First-principles data

Task: estimate the r2SCAN+rVV10 result for Pb8PtO8 (P-4m2, No. 115).
Answer: computed electronic band gap 0.68 eV

Q: What does r2SCAN give for CeHf2N4 (Pnma)?
A: The density is 10.27 g/cm³, the E_hull (compound itself excluded from the hull) is 44 meV per atom and the cohesive energy is 6.91 eV/atom.

Q: What does r2SCAN+U give for the (111) surface of V2SiO4 (Fd-3m)?
A: The surface energy γ is 2.08 J m-2.

Q: What does HSE06 give for CsCdAs (P63/mmc)?
A: The computed electronic band gap is 0.55 eV.

Q: What does r2SCAN+rVV10 give for InGaN2 (Pna21, No. 33)?
A: The mean atomic volume is 13.2 A^3/atom.

Q: What does r2SCAN+rVV10 give for IrPdAs4 (P21/c)?
A: The net spin moment is 0.00 μB/atom.

Q: What does r2SCAN give for the (201) surface of Ti2Pt2AlSb (P-4m2) (remark: may be polar)?
A: The surface energy γ is 1.75 J m-2.

Task: estimate the r2SCAN+U result for Mg15TiV4O20 (P-1, No. 2) (remark: the magnetic order is undecided).
Answer: net spin moment 0.00 μB/atom

Q: What does r2SCAN+rVV10 give for CsCo3In4 (R-3m)?
A: The shear modulus of elasticity is 26 GPa and the Young's modulus E is 64 GPa.

Q: What does an estimate of Ce³⁺'s light (r2SCAN+U ΔSCF and a learned potential's force constants, scaled to measurement) give for LiSrAlN2 (P21/c, No. 14)?
A: The predicted energy of the 5d–4f luminescence of Ce³⁺ is 1.74 eV.

Q: What does r2SCAN+rVV10 give for Li2TiSnO2(AsO4)2 (P21/m)?
A: The electron DOS mass is 17.17 m₀, the hole density-of-states effective mass is 7.39 m₀, the smallest vertical gap to the next band up among states near the conduction band edge is 0.00 eV, the lightest principal electron mass is 3.39 m₀, the abs(E_c↑ − E_c↓) is 0.00 eV and the interband spacing to the next-higher band at the electron band edge is 0.24 eV.

Task: estimate the an optimally tuned hybrid (PBE-based) result for LiSr3AlSb2Se2 (R3m, No. 160).
Answer: tuned short-range Hartree–Fock exchange fraction 32.1 % and ⟨r²⟩ − ⟨r⟩² of the Wannier function used for tuning 3.89 Å²